DFT results

Crystal	Symmetry	System	Theory	Remark	Surface energy per unit area [J/m²]
orthorhombic Cd3 Mg2 Se2 Te3	Imm2, #44	(010)-oriented surface, 8.9 Å thin film	DFT (LDA)	doubtful: it includes the strain energy of another functional's geometry	0.44
TiSi2-type RuAl$_{2}$	-	(100)-oriented surface, 10.6 Å thin film	SCAN	doubtful: it includes the strain energy of another functional's geometry	2.64